Computed values

Formula, Space group, System, Method, Result
WMoS4, "P-6m2, hexagonal", +2.4% biaxial strain in the (0001) plane, LDA (VWN), hole conductivity effective mass (directional harmonic mean) 0.583 m_0
CoNbO4, Cmmm, at 5 GPa, GGA-PBEsol, distance from Co to its farthest first-shell neighbor 1.888 Å; (V − V0)/V0 -1.896 %